Calculated properties

formula	method	remark	log10 of the rate constant for desorption in s⁻¹ at 200 °C	log10 of the rate constant for desorption in s⁻¹ at 300 °C	log10 of the rate constant for desorption in s⁻¹ at 400 °C
C$_2$H$_4$ on the Sc/Si-terminated ScSi(010) surface (c < a < b setting)	detailed balance with unit sticking on rev-vdW-DF2	this method missed its lab check on binding energies	6.4	8.1	9.2